First-principles data

[HISS] Ga dangling bond (backed by three N) with added OH near the interface of SiO2 on the polar faces of GaN, 0.7 Å deep in GaN, interface 1, Ga-face (0001) GaN/SiO2 (remark: one site in one model; a metastable level in HSE06; a lower structure may be missing; the passivant also bonds to other atoms; the defect moves or rebonds away from this site; the same calculation in HSE06 missed its lab check): E(+1/0) − EV, with EV of GaN = 2.14 eV
[r2SCAN] interstitial H near the Si3N4/GaN interfaces on both polar faces, 0.0 Å into the amorphous Si3N4 from interface 2, the N face, (000-1), of GaN against Si3N4, bonded to 1 N at charge +1, bonded to 1 N at charge -1 (remark: one site in one model; the defect moves or rebonds away from this site; the H stays a proton, with its electrons on the stack's own atoms; the same calculation in HSE06 missed its lab check): E(+1/-1) − EV, with EV of GaN = 1.42 eV
[HISS] interstitial H near the interface of Al2O3 on GaN(0001), 3.7 Å into the amorphous Al2O3 from interface 1, the Ga face, (0001), of GaN against Al2O3, bonded to 1 O at charge +1, bonded to 2 Al at charge -1 (remark: one site in one model; a metastable level in HSE06; the same calculation in HSE06 missed its lab check): E(0/-1) − EV, with EV of GaN = 1.21 eV
[TASK] N vacancy in the interfacial region of pseudomorphic Al0.25Ga0.75N on GaN(0001), in GaN, 3.6 Å from interface 2 (GaN (000-1), N face, against Al0.25Ga0.75N), 4 Ga neighbours (remark: one site in one model; a metastable level in HSE06; the same calculation in HSE06 missed its lab check): E(+3/+2) − EV, with EV of GaN = 0.06 eV